Relaxed structures from a DFT study of interstitial B in Ga3AlAs4 (P-43m)

They can include metastable forms and reference structures, such as a clean host or a free molecule. Learned potentials proposed many of the starting structures, and made any amorphous part.

A periodic cell (Al12As48BGa36, charge -1), relaxed in r2SCAN:
97
Lattice="5.6712 11.3425 5.6712 5.6712 5.6712 -11.3425 -5.6712 11.3425 -5.6712" pbc="T T T"
Ga 2.791 16.989 -14.146
As 1.396 15.557 -12.759
As 4.184 18.3 -12.661
Al 0.031 11.401 -11.353
Al 5.672 5.73 -11.313
Ga -2.815 14.204 -11.328
Ga 2.864 14.182 -11.333
Al 5.69 16.947 -11.302
Al 0.015 16.999 -11.328
Ga 2.835 19.813 -11.301
As 4.262 9.889 -9.955
As 4.317 21.278 -9.991
As 1.435 12.795 -9.914
As -1.409 15.626 -9.894
As 4.273 15.572 -9.879
As 1.406 18.418 -9.888
As 7.048 18.441 -9.906
Ga 2.871 11.324 -8.561
Ga 2.879 22.722 -8.597
Ga 2.829 5.678 -8.503
Ga 5.684 8.508 -8.489
Ga 0.073 8.612 -8.522
Ga -2.822 11.389 -8.506
Ga 5.722 14.139 -8.512
Ga 0.019 14.214 -8.465
Ga 2.836 16.999 -8.471
Ga 8.433 17.047 -8.471
Ga 5.658 19.863 -8.489
Ga 5.667 25.502 -8.539
As 4.354 12.633 -7.164
As 1.417 21.347 -7.213
As 4.266 7.077 -7.081
As 7.138 9.902 -7.082
As 1.479 9.968 -7.087
As -1.39 12.77 -7.071
As 4.242 18.442 -7.052
As 7.093 21.294 -7.094
As 4.251 24.119 -7.109
As 1.483 15.565 -7.03
As 7.03 15.612 -7.035
As -1.23 18.27 -6.914
Ga 2.902 13.988 -5.793
Ga 2.876 20.044 -5.792
Al 0.007 5.679 -5.678
Ga 2.853 8.501 -5.663
Al 0.012 11.321 -5.666
Al 5.718 11.279 -5.662
Ga -2.784 14.214 -5.659
Ga 8.533 14.192 -5.702
Ga 8.485 19.83 -5.684
Ga -2.841 8.612 -5.612
Al 5.543 16.957 -5.563
Al 0.867 16.476 -4.81
As 1.248 18.895 -4.442
As 1.429 7.085 -4.251
As 1.414 12.716 -4.263
As 7.117 12.775 -4.309
As 9.926 15.617 -4.263
As 7.047 18.417 -4.255
As 4.289 21.346 -4.269
As 4.278 9.901 -4.241
As -1.408 9.963 -4.201
As -4.228 12.796 -4.241
As 4.129 15.37 -4.21
As -1.349 15.562 -4.193
B 2.341 15.952 -3.321
Ga 2.771 17.847 -2.906
Ga 0.026 2.858 -2.828
Ga -2.814 5.686 -2.848
Ga 2.919 5.773 -2.761
Ga 5.604 8.426 -2.761
Ga 0.025 8.507 -2.824
Ga 2.836 11.31 -2.846
Ga -0.117 13.982 -2.771
Ga 5.693 14.115 -2.824
Ga -2.788 16.997 -2.838
Ga -0.1 20.041 -2.807
As 1.462 15.362 -1.539
As 1.458 4.281 -1.422
As -1.394 7.086 -1.41
As 1.448 9.902 -1.396
As 4.274 12.71 -1.408
As 7.081 15.594 -1.423
As -1.363 18.441 -1.44
As 1.413 21.353 -1.391
As 4.363 18.649 -1.322
Ga 2.923 8.42 -0.072
Al 0.115 16.955 -0.13
Al 0.026 5.655 0.005
Al 5.688 11.315 0.005
Ga 2.86 14.114 0.015
As 1.465 7.072 1.4
As 4.146 10 1.407
As 7.087 12.773 1.402
As 4.263 15.597 1.399
As 1.429 18.419 1.368
As 4.249 12.774 4.244

A periodic cell (Al6As24BGa18, charge -1), relaxed in r2SCAN:
49
Lattice="-5.6712 -5.6712 5.6712 -5.6712 5.6712 5.6712 -5.6712 0 -11.3425" pbc="T T T"
Ga -8.277 0.016 -8.403
B -7.007 1.064 -7.193
Al -5.715 -0.068 -5.935
Ga -8.513 -2.879 -5.661
As -7.746 1.587 -5.324
As -4.275 1.306 -4.354
As -7.039 -1.478 -4.299
As -9.952 1.124 -4.258
As -9.997 -4.214 -4.2
As -12.774 -1.532 -4.231
Ga -5.747 2.735 -2.989
Ga -11.238 2.822 -2.959
Ga -2.827 -0.017 -2.883
Ga -8.539 -0.231 -2.766
Ga -11.647 -3.127 -2.592
As -4.214 -1.443 -1.459
As -7.081 1.323 -1.464
As -12.698 1.446 -1.486
As -9.814 4.169 -1.477
As -10.032 -1.564 -1.373
As -7.067 -4.179 -1.342
Al -11.199 0.123 -0.066
Ga -14.107 -1.923 0.022
Al -5.62 -0.03 -0.02
Ga -8.38 2.82 -0.034
Ga -8.53 -2.828 0.071
As -7.065 -1.416 1.412
As -4.179 1.325 1.435
As -9.806 1.464 1.401
As -7.004 4.237 1.412
As -12.57 -0.998 1.592
Ga -5.642 -2.853 2.801
Ga -8.489 -0.036 2.836
Ga -5.613 2.745 2.809
Ga -11.316 2.804 2.805
Ga -14.219 0.166 2.941
As -7.122 -4.222 4.21
As -9.967 -1.477 4.18
As -4.19 -1.469 4.189
As -7.047 1.356 4.256
Al -5.7 -0.194 5.621
Al -11.304 -0.02 5.625
Ga -8.449 2.836 5.608
Al -5.711 -5.589 5.662
Ga -8.57 -2.844 5.657
As -9.897 1.445 6.998
As -7.041 4.229 7.021
Ga -8.432 0.075 8.371
As -10.013 -1.205 9.77

A periodic cell (Al6As24BGa18, atomic moments summing to 0.6 μB), relaxed in r2SCAN with forces of up to 0.19 eV/Å left:
49
Lattice="-5.6712 -5.6712 5.6712 -5.6712 5.6712 5.6712 -5.6712 0 -11.3425" pbc="T T T"
As -7.116 -1.408 -9.871
Ga -8.527 -0.128 -8.337
As -9.981 -1.516 -6.971
As -7.096 1.407 -7.027
As -10.12 4.421 -6.87
Al -5.646 -0.003 -5.671
Ga -8.613 2.86 -5.731
Ga -8.473 -2.881 -5.614
Al -11.414 -0.106 -5.58
As -9.896 -4.214 -4.157
As -7.047 -1.423 -4.245
As -9.939 1.363 -4.248
As -12.822 -1.522 -4.037
Ga -2.824 -0.123 -3.029
Ga -8.462 -0.01 -2.841
Ga -11.324 2.826 -2.845
Ga -11.228 -2.821 -2.657
Ga -14.279 -0.055 -2.686
As -6.997 1.417 -1.474
As -4.171 -1.413 -1.441
As -12.751 1.418 -1.415
As -9.906 4.237 -1.424
As -9.838 -1.34 -1.317
Ga -8.456 2.797 -0.083
Ga -8.394 -2.798 -0.014
Al -11.335 0.037 0.03
Al -5.491 0.106 -0.033
As -9.862 -4.241 1.347
As -7.006 4.154 1.331
As -12.792 -1.423 1.356
As -6.945 -1.331 1.354
As -9.884 1.464 1.393
As -4.062 1.492 1.548
Ga -11.347 -2.83 2.711
Ga -5.542 -2.808 2.703
Ga -8.41 0.068 2.743
Ga -14.162 -0.033 2.838
Ga -11.301 2.846 2.846
Ga -5.561 2.917 2.925
As -6.946 -4.404 3.884
As -9.973 -1.301 4.062
As -12.715 1.404 4.237
As -7.002 1.385 4.251
Ga -8.479 -2.901 4.956
Ga -8.41 2.833 5.636
Al -11.303 0.013 5.674
Al -6.349 -4.94 6.211
B -7.788 -3.443 6.87
As -9.811 1.391 7.039

A periodic cell (Al6As24BGa18, charge -1), relaxed in r2SCAN with forces of up to 0.17 eV/Å left:
49
Lattice="-5.6712 -5.6712 5.6712 -5.6712 5.6712 5.6712 -5.6712 0 -11.3425" pbc="T T T"
As -9.896 -1.46 -7.112
As -7.174 1.398 -7.037
As -9.932 4.217 -6.985
Al -5.7 -0.019 -5.695
Al -11.313 -5.655 -5.603
Ga -8.659 2.695 -5.567
Ga -8.646 -2.774 -5.446
As -4.257 1.393 -4.301
As -7.103 -1.355 -4.182
As -10.177 -4.095 -4.08
As -10.043 1.297 -4.119
Ga -2.808 -0.053 -2.952
Ga -5.736 2.822 -2.94
Ga -8.508 -0.014 -2.721
Ga -11.403 2.828 -2.749
Ga -11.886 -2.3 -2.518
Ga -13.462 -0.375 -2.001
As -4.219 -1.41 -1.471
As -7.056 1.422 -1.405
As -9.916 4.261 -1.424
As -9.899 -1.413 -1.315
As -12.662 1.669 -1.019
Ga -8.463 -2.88 -0.012
Al -5.642 -0.029 -0.019
Ga -8.503 2.814 -0.027
Al -11.319 -0.003 0.102
As -4.201 1.4 1.337
As -7.04 4.248 1.308
As -6.979 -1.515 1.4
As -12.878 -1.436 1.398
As -9.852 1.403 1.458
Ga -5.56 2.908 2.735
Ga -5.51 -2.974 2.778
Ga -8.392 -0.031 2.789
Ga -2.821 -0.021 2.814
Ga -14.293 0.06 2.765
Ga -11.324 2.835 2.812
As -7.01 -4.389 4.119
As -9.939 -1.456 4.069
As -6.973 1.455 4.126
As -12.774 1.405 4.165
Ga -8.568 -3.003 5.336
Al -11.346 -0.044 5.488
Ga -8.417 2.839 5.529
Al -5.654 0.003 5.571
As -7.307 -1.44 6.631
As -9.819 1.289 6.85
As -7.093 4.215 7.082
B -8.482 -0.058 7.477

A periodic cell (Al6As24BGa18, atomic moments summing to 0.4 μB), relaxed in r2SCAN with forces of up to 0.22 eV/Å left:
49
Lattice="-5.6712 -5.6712 5.6712 -5.6712 5.6712 5.6712 -5.6712 0 -11.3425" pbc="T T T"
Al -5.739 -0.018 -11.26
As -7.141 1.416 -7.073
As -10.011 4.086 -6.809
Al -5.689 -0.003 -5.692
Ga -8.575 -2.727 -5.517
Ga -8.527 2.693 -5.504
As -10.052 -4.18 -4.204
As -7.094 -1.347 -4.184
As -9.986 1.299 -4.155
Ga -2.812 -0.014 -2.952
Ga -5.674 2.799 -2.866
Ga -11.519 -2.712 -2.83
Ga -11.41 2.776 -2.808
Ga -8.522 -0.018 -2.725
Ga -14.159 0.006 -2.008
As -7.126 -4.25 -1.497
As -4.237 -1.362 -1.516
As -9.99 -1.415 -1.373
As -7.077 1.418 -1.394
As -9.96 4.228 -1.423
As -12.66 1.562 -1.052
Ga -8.508 -2.849 -0.035
Al -5.642 -0.016 -0.021
Ga -8.493 2.839 -0.011
Al -11.29 -0.021 0.16
As -7.032 4.268 1.336
As -9.923 -4.258 1.361
As -7.002 -1.501 1.378
As -1.468 -1.459 1.446
As -4.202 1.409 1.351
As -12.812 -1.438 1.468
As -9.832 1.406 1.473
Ga -5.513 -2.99 2.716
Ga -5.574 2.883 2.745
Ga -14.273 0.023 2.828
Ga -8.389 -0.05 2.818
Ga -2.856 -0.01 2.83
Ga -11.327 2.831 2.81
As -7.003 -4.361 4.128
As -9.882 -1.472 4.155
As -4.238 -1.47 4.202
As -6.986 1.452 4.156
Ga -8.464 -2.959 5.484
Al -11.351 -0.04 5.493
Ga -8.446 2.907 5.489
Al -5.638 -0.007 5.578
As -9.809 1.352 6.735
As -7.196 -1.385 6.821
B -8.493 0.016 7.389

A periodic cell (Al12As48BGa36, atomic moments summing to 0.4 μB), relaxed in r2SCAN with forces of up to 0.13 eV/Å left:
97
Lattice="5.6712 11.3425 5.6712 5.6712 5.6712 -11.3425 -5.6712 11.3425 -5.6712" pbc="T T T"
As 1.392 18.424 -15.588
Ga 2.822 16.999 -14.177
Ga 2.845 22.671 -14.164
Ga 2.846 11.343 -13.361
As 1.421 15.567 -12.755
As 4.348 12.912 -12.418
Al 0.003 16.982 -11.326
Al 5.666 17.019 -11.335
Ga 2.855 19.828 -11.324
Ga 2.866 8.403 -11.204
Al 5.729 11.324 -11.21
Al -0.08 11.366 -11.218
Ga 2.795 14.293 -11.167
As 4.258 9.908 -9.856
As 1.386 12.782 -9.857
As 7.135 12.777 -9.877
As -1.433 15.59 -9.912
As 1.416 18.422 -9.916
As 4.284 21.273 -9.931
As 4.27 15.677 -9.829
Ga 5.675 8.48 -8.454
Ga 2.828 11.345 -8.469
Ga -0.031 14.192 -8.451
Ga 5.688 14.184 -8.478
Ga 5.725 19.883 -8.507
Ga 2.852 22.674 -8.517
Ga 5.807 25.385 -8.55
Ga 2.84 17.072 -8.435
As 4.252 7.047 -7.068
As 1.399 9.91 -7.092
As 7.108 9.909 -7.071
As -1.461 12.759 -7.07
As 4.266 12.761 -7.073
As 1.408 15.618 -7.068
As 7.109 15.605 -7.073
As 4.293 18.478 -7.063
As 9.909 18.463 -7.101
As 1.419 21.271 -7.104
As 4.287 24.08 -7.101
As 6.971 21.141 -6.765
Ga 2.808 8.469 -5.675
Al -0.034 11.312 -5.681
Al 5.676 11.318 -5.674
Ga -2.894 14.178 -5.683
Ga 2.822 14.167 -5.675
Ga 8.532 14.158 -5.676
Al -0.029 17.014 -5.669
Al 5.679 17.005 -5.668
Ga 2.834 19.866 -5.669
Ga 2.846 25.51 -5.688
As 1.366 7.068 -4.258
As -1.447 9.901 -4.258
As 4.241 9.891 -4.287
As 1.392 12.73 -4.293
As 7.102 12.74 -4.277
As 10.015 15.521 -4.268
As -1.458 15.589 -4.281
As 4.254 15.583 -4.274
As 1.405 18.433 -4.281
As 7.103 18.342 -4.191
As 4.17 21.3 -4.2
Ga 2.805 11.284 -2.886
Ga -0.03 14.148 -2.892
Ga 5.681 14.151 -2.871
Ga 2.834 17.01 -2.876
Ga -0.008 19.85 -2.87
Ga 5.671 19.854 -2.871
Ga 2.752 22.765 -2.853
Ga 2.804 5.669 -2.837
Ga -0.062 8.464 -2.821
Ga 5.662 8.501 -2.841
Ga 8.58 16.923 -2.841
As 4.263 12.678 -1.517
As 1.396 15.561 -1.512
As 7.122 15.563 -1.462
As -1.422 18.432 -1.454
As 4.261 18.448 -1.484
As 1.375 21.323 -1.474
As 1.355 4.277 -1.429
As 4.236 7.085 -1.429
As 1.381 9.912 -1.428
As -1.42 12.748 -1.428
Ga 2.811 14.075 -0.163
Al -0.026 16.962 -0.104
Al 5.71 17.029 -0.119
Ga 2.848 19.921 -0.131
Ga 2.831 8.512 -0.012
Al 5.669 11.342 -0.023
As 4.161 15.634 1.097
As 1.503 18.362 1.142
As 4.245 9.942 1.398
As 1.428 12.776 1.394
As 7.007 12.845 1.387
B 2.862 17.011 1.719
Ga 2.832 11.351 2.829
Ga 5.531 14.305 2.769
Al 5.659 11.351 5.656

A periodic cell (Al6As24BGa18, charge +1), relaxed in r2SCAN:
49
Lattice="-5.6712 -5.6712 5.6712 -5.6712 5.6712 5.6712 -5.6712 0 -11.3425" pbc="T T T"
Ga -8.494 0.008 -8.497
As -7.079 1.47 -7.13
As -9.838 -1.405 -7.011
Al -11.331 -5.662 -5.673
Al -11.329 0.013 -5.656
Al -5.617 0.156 -5.716
Ga -8.508 2.854 -5.698
Ga -8.388 -2.804 -5.552
As -9.889 -4.266 -4.253
As -9.961 1.495 -4.272
As -12.732 -1.398 -4.247
As -7.021 -1.127 -4.164
Ga -11.311 -2.838 -2.884
Ga -2.744 0.179 -2.879
Ga -11.438 2.845 -2.867
B -5.666 -1.756 -2.835
Ga -14.162 0.008 -2.831
Ga -8.575 0.184 -2.78
As -9.87 -1.438 -1.493
As -4.305 -1.134 -1.5
As -12.752 1.418 -1.387
As -7.111 1.532 -1.378
As -10.036 4.222 -1.391
Al -11.345 -0.11 -0.084
Ga -8.43 -2.774 -0.033
Ga -8.555 2.897 0.046
Al -5.695 0.158 0.055
As -9.757 1.124 1.283
As -9.874 -4.143 1.388
As -12.765 -1.433 1.406
As -6.948 -1.446 1.401
As -1.485 -1.401 1.353
As -4.233 1.468 1.474
As -7.115 4.24 1.501
Ga -11.325 -2.803 2.843
Ga -14.277 -0.131 2.823
Ga -11.329 1.955 2.838
Ga -5.556 -2.83 2.873
Ga -8.381 -0.133 2.857
Ga -5.674 2.838 2.892
As -7.027 -4.18 4.286
As -9.894 -1.431 4.276
As -7.094 1.405 4.257
As -12.898 1.124 4.401
Ga -8.599 2.859 5.554
Ga -8.484 -2.819 5.707
Al -11.309 -0.107 5.769
As -9.902 1.418 7.073
As -9.925 -1.392 9.925

A periodic cell (Al6As24BGa18, charge +3), relaxed in HSE06 with forces of up to 0.12 eV/Å left:
49
Lattice="-5.6712 -5.6712 5.6712 -5.6712 5.6712 5.6712 -5.6712 0 -11.3425" pbc="T T T"
As -6.847 -1.181 -9.983
Ga -8.404 0.083 -8.428
As -9.849 -1.348 -7.036
As -7.046 1.513 -7.013
B -11.249 -5.564 -5.564
Ga -8.496 -2.834 -5.626
Al -5.67 0.021 -5.604
Al -11.262 0.077 -5.594
Ga -8.481 2.89 -5.552
As -10.008 -4.338 -4.34
As -7.069 -1.415 -4.189
As -12.705 -1.345 -4.183
As -9.845 1.442 -4.169
Ga -11.297 -2.835 -2.835
Ga -8.433 0.021 -2.753
Ga -14.113 0.085 -2.757
Ga -2.889 0.175 -2.843
Ga -11.218 2.899 -2.807
As -7.058 -4.221 -1.39
As -9.881 -1.409 -1.408
As -4.183 -1.362 -1.356
As -12.695 1.514 -1.397
As -7.032 1.469 -1.336
As -9.869 4.33 -1.346
As -15.642 -1.184 -1.181
Ga -8.436 -2.767 0.017
Al -11.293 0.032 -0.007
Al -5.648 0.047 0.094
Ga -8.485 2.862 0.067
As -9.932 -4.123 1.428
As -9.89 1.439 1.447
As -4.129 1.437 1.445
As -7.04 -1.401 1.515
As -12.708 -1.343 1.455
As -7.029 4.32 1.524
Ga -14.174 0.036 2.837
Ga -5.492 2.824 2.841
Ga -11.326 -2.752 2.915
Ga -5.585 -2.778 2.93
Ga -8.482 0.057 2.865
Ga -11.298 2.841 2.86
As -9.84 -1.389 4.315
As -7.028 1.507 4.303
Al -6.955 4.397 4.331
As -6.864 -4.309 4.485
Al -11.276 0.059 5.689
Ga -8.414 -2.769 5.755
Ga -8.493 2.856 5.825
As -9.896 1.454 7.185

A periodic cell (Al6As24BGa18, charge +1), relaxed in HSE06 with forces of up to 0.11 eV/Å left:
49
Lattice="-5.6712 -5.6712 5.6712 -5.6712 5.6712 5.6712 -5.6712 0 -11.3425" pbc="T T T"
Al -5.753 0.007 -11.231
As -7.136 1.425 -7.081
As -10.072 4.082 -6.811
Al -5.688 -0.004 -5.7
Ga -8.548 -2.744 -5.523
Ga -8.517 2.713 -5.522
As -4.259 1.399 -4.304
As -10.034 -4.176 -4.199
As -7.078 -1.356 -4.192
As -9.974 1.308 -4.18
Ga -2.82 -0.01 -2.924
Ga -5.689 2.789 -2.882
Ga -11.489 -2.718 -2.812
Ga -11.376 2.793 -2.824
Ga -8.514 -0.021 -2.745
Ga -14.184 -0.014 -1.947
As -7.119 -4.242 -1.49
As -4.237 -1.383 -1.486
As -9.967 -1.423 -1.376
As -7.07 1.408 -1.402
As -9.952 4.231 -1.428
As -12.633 1.544 -1.089
Ga -8.504 -2.858 -0.019
Al -5.641 -0.013 -0.014
Ga -8.496 2.829 -0.022
Al -11.27 -0.032 0.15
As -7.054 4.273 1.337
As -6.995 -1.504 1.38
As -4.192 1.414 1.358
As -1.474 -1.465 1.45
As -12.805 -1.427 1.453
As -9.836 1.411 1.464
Ga -5.604 2.873 2.721
Ga -5.537 -2.973 2.753
Ga -8.4 -0.052 2.79
Ga -14.256 0.018 2.827
Ga -2.849 -0.006 2.836
Ga -11.32 2.828 2.81
As -9.905 -1.455 4.126
As -6.995 1.441 4.132
As -7.021 -4.334 4.168
As -4.226 -1.476 4.212
Ga -8.515 -2.918 5.474
Al -11.373 -0.06 5.477
Al -5.617 0.019 5.543
Ga -8.417 2.889 5.485
As -7.18 -1.364 6.832
As -9.829 1.338 6.766
B -8.513 0.002 7.431

A periodic cell (Al6As24BGa18, net moment 1 μB), relaxed in HSE06:
49
Lattice="-5.6712 -5.6712 5.6712 -5.6712 5.6712 5.6712 -5.6712 0 -11.3425" pbc="T T T"
As -7.071 1.468 -7.207
As -9.806 -1.513 -7.036
Al -5.461 0.245 -5.884
Ga -8.423 -3.084 -5.655
Al -11.277 -0.051 -5.717
Ga -8.468 2.829 -5.708
As -9.954 -4.399 -4.278
B -7.057 -2.389 -4.293
As -9.975 1.484 -4.3
As -6.908 -0.512 -4.123
Ga -11.296 -2.844 -2.955
Ga -2.841 -0.042 -2.852
Ga -11.419 2.84 -2.873
Ga -8.686 0.26 -2.662
As -9.862 -1.49 -1.464
As -4.321 -1.513 -1.543
As -12.717 1.279 -1.513
As -9.938 4.182 -1.419
As -7.059 1.495 -1.346
Al -11.286 -0.077 -0.052
Al -5.618 -0.037 -0.061
Ga -8.351 -2.814 -0.02
Ga -8.488 2.854 0.073
As -9.791 -4.176 1.377
As -12.728 -1.441 1.39
As -6.949 -1.444 1.415
As -9.811 1.262 1.376
As -4.222 1.371 1.382
As -7.053 4.232 1.454
Ga -11.36 2.542 2.743
Ga -11.309 -2.854 2.8
Ga -14.178 -0.083 2.835
Ga -8.409 -0.095 2.828
Ga -2.829 -0.051 2.818
Ga -5.645 2.767 2.812
Ga -5.576 -2.887 2.852
As -7.064 -4.305 4.213
As -9.88 -1.467 4.237
As -7.045 1.366 4.242
As -4.233 4.208 4.207
As -12.743 1.275 4.294
Ga -8.467 -2.899 5.632
Ga -8.539 2.8 5.586
Al -5.69 5.587 5.62
Al -11.298 -0.085 5.686
As -7.05 -1.452 6.996
As -7.14 4.216 7.024
As -9.888 1.367 7.053
Ga -8.48 -0.086 8.425

A periodic cell (Al6As24BGa18, charge -1), relaxed in HSE06:
49
Lattice="-5.6712 -5.6712 5.6712 -5.6712 5.6712 5.6712 -5.6712 0 -11.3425" pbc="T T T"
As -7.099 1.457 -7.208
As -9.82 -1.51 -7.053
Al -5.626 0.189 -5.776
Ga -8.479 2.835 -5.716
Ga -8.375 -2.967 -5.6
As -9.927 -4.375 -4.302
B -6.988 -2.288 -4.272
As -10.017 1.512 -4.336
As -6.564 -0.485 -3.688
Ga -11.284 -2.868 -2.937
Ga -2.883 -0.024 -2.859
Ga -5.643 2.787 -2.873
Ga -8.652 0.253 -2.816
Ga -11.424 2.834 -2.849
As -4.336 -1.56 -1.584
As -9.849 -1.456 -1.51
As -12.742 1.301 -1.476
As -9.992 4.216 -1.381
As -7.116 1.516 -1.345
Ga -8.353 -2.796 -0.06
Al -11.284 -0.092 -0.072
Al -5.629 -0.036 -0.136
Ga -8.515 2.876 0.075
As -9.797 -4.162 1.323
As -4.243 1.367 1.349
As -6.917 -1.453 1.382
As -12.733 -1.443 1.394
As -9.762 1.197 1.352
As -7.072 4.239 1.471
Ga -11.369 2.423 2.668
Ga -5.572 -2.903 2.836
Ga -14.21 -0.094 2.846
Ga -8.378 -0.131 2.815
Ga -2.856 -0.046 2.794
Ga -5.654 2.761 2.804
As -7.071 -4.305 4.213
As -9.885 -1.467 4.225
As -7.053 1.36 4.237
As -4.245 4.214 4.199
As -12.747 1.244 4.294
Ga -8.469 -2.89 5.63
Al -5.62 -0.055 5.613
Ga -8.54 2.814 5.57
Al -5.69 5.594 5.629
Al -11.301 -0.098 5.692
As -7.043 -1.464 7.008
As -9.873 1.358 7.045
As -7.143 4.208 7.032
Ga -8.47 -0.079 8.436

A periodic cell (Al6As24BGa18, charge -2, net moment 1 μB), relaxed in HSE06:
49
Lattice="-5.6712 -5.6712 5.6712 -5.6712 5.6712 5.6712 -5.6712 0 -11.3425" pbc="T T T"
As -7.113 1.363 -7.152
As -9.743 4.086 -6.927
Al -5.683 -0.02 -5.774
Ga -8.548 -2.857 -5.732
Ga -8.345 2.761 -5.543
As -10.028 -4.287 -4.388
As -7.126 -1.397 -4.348
As -9.932 1.361 -4.288
Ga -2.946 0 -3.229
Ga -11.381 -2.878 -2.891
Ga -5.7 -2.817 -2.945
Ga -11.386 2.793 -2.921
Ga -8.513 -0.009 -2.85
Ga -5.724 2.884 -2.779
As -7.174 -4.173 -1.569
As -4.258 -1.383 -1.574
As -9.993 -1.407 -1.478
As -12.827 1.384 -1.498
As -9.984 4.192 -1.513
As -7.149 1.438 -1.403
Ga -8.58 -2.829 -0.078
Al -5.705 -0.054 -0.091
Al -11.376 0.028 -0.039
Ga -8.451 3.022 0.05
B -7.566 4.603 0.974
As -10.117 -4.125 1.321
As -4.198 1.275 1.323
As -9.921 1.437 1.337
As -7.146 -1.436 1.36
As -12.736 -1.353 1.477
As -6.162 4.496 2.349
Ga -2.81 -0.105 2.748
Ga -5.729 -2.893 2.769
Ga -14.298 0.025 2.774
Ga -8.599 -0.045 2.798
Ga -5.38 2.439 3.089
As -7.225 -4.303 4.115
As -4.296 -1.455 4.182
As -10.034 -1.362 4.317
As -7.15 1.282 4.291
Al -5.73 5.596 5.454
Ga -8.54 -2.841 5.597
Al -11.694 -0.014 5.644
Ga -8.589 2.834 5.582
Al -5.7 -0.085 5.668
As -10.026 1.373 6.963
As -7.083 4.196 6.957
As -7.144 -1.464 7.077
Ga -8.639 -0.067 8.456

A periodic cell (Al6As24BGa18, charge +2, net moment 1 μB), relaxed in HSE06 with forces of up to 0.12 eV/Å left:
49
Lattice="-5.6712 -5.6712 5.6712 -5.6712 5.6712 5.6712 -5.6712 0 -11.3425" pbc="T T T"
As -6.848 -1.195 -9.972
Ga -8.387 0.07 -8.444
As -9.84 -1.348 -7.044
As -7.052 1.518 -7.012
B -11.244 -5.561 -5.556
Ga -8.495 -2.828 -5.622
Al -5.669 0.038 -5.608
Al -11.274 0.062 -5.605
Ga -8.482 2.905 -5.555
As -10.008 -4.32 -4.327
As -7.064 -1.407 -4.192
As -12.717 -1.347 -4.174
As -9.853 1.446 -4.183
Ga -2.88 0.175 -2.851
Ga -11.299 -2.822 -2.825
Ga -8.435 0.035 -2.765
Ga -11.22 2.912 -2.807
Ga -14.124 0.08 -2.735
As -7.059 -4.215 -1.391
As -9.876 -1.393 -1.406
As -4.191 -1.369 -1.362
As -12.691 1.521 -1.393
As -7.032 1.47 -1.341
As -9.871 4.333 -1.343
As -15.637 -1.189 -1.181
Ga -8.441 -2.762 0.019
Al -11.292 0.044 0.001
Al -5.644 0.029 0.076
Ga -8.478 2.87 0.066
As -9.94 -4.113 1.421
As -4.129 1.407 1.434
As -7.036 -1.404 1.516
As -12.711 -1.333 1.461
As -9.882 1.44 1.455
As -7.027 4.313 1.502
Ga -14.178 0.053 2.843
Ga -5.485 2.821 2.833
Ga -5.582 -2.79 2.934
Ga -11.324 -2.745 2.911
Ga -8.468 0.048 2.879
Ga -11.296 2.851 2.865
As -9.837 -1.395 4.321
As -7.027 1.491 4.307
Al -6.957 4.394 4.336
As -6.862 -4.297 4.478
Al -11.29 0.039 5.691
Ga -8.408 -2.786 5.757
Ga -8.499 2.847 5.834
As -9.91 1.422 7.188

A periodic cell (Al6As24BGa18, charge -3), relaxed in HSE06 with forces of up to 0.11 eV/Å left:
49
Lattice="-5.6712 -5.6712 5.6712 -5.6712 5.6712 5.6712 -5.6712 0 -11.3425" pbc="T T T"
As -7.07 1.328 -7.183
As -9.613 4 -6.845
Al -5.666 -0.034 -5.778
Ga -8.574 -2.892 -5.713
Ga -8.233 2.68 -5.485
As -10.124 -4.387 -4.525
As -7.132 -1.395 -4.353
As -9.92 1.351 -4.277
Ga -2.969 0.039 -3.216
Ga -11.342 -2.924 -2.954
Ga -5.708 -2.812 -2.941
Ga -11.369 2.801 -2.906
Ga -8.51 -0.011 -2.829
As -7.188 -4.178 -1.582
As -4.264 -1.373 -1.566
As -10.007 -1.416 -1.492
As -12.855 1.382 -1.524
As -9.928 4.196 -1.495
As -7.161 1.463 -1.375
Ga -8.6 -2.838 -0.088
Al -11.385 0.049 -0.061
Al -5.71 -0.045 -0.091
Ga -8.394 3.087 0.151
B -7.502 4.655 1.111
As -10.155 -4.105 1.324
As -7.172 -1.42 1.341
As -4.207 1.284 1.326
As -9.919 1.445 1.339
As -12.718 -1.328 1.494
As -6.062 4.52 2.528
Ga -2.786 -0.119 2.703
Ga -14.342 0.068 2.717
Ga -5.746 -2.846 2.76
Ga -8.605 -0.04 2.811
Ga -11.401 -2.763 2.921
Ga -5.315 2.434 3.151
As -7.304 -4.191 4.093
As -4.273 -1.445 4.171
As -10.057 -1.321 4.342
As -7.143 1.283 4.296
Al -5.888 5.398 5.06
Ga -8.576 -2.788 5.621
Ga -8.59 2.846 5.59
Al -5.696 -0.092 5.663
Al -11.725 -0.002 5.695
As -7.036 4.196 6.911
As -10.038 1.401 6.968
As -7.139 -1.461 7.089
Ga -8.73 -0.138 8.441
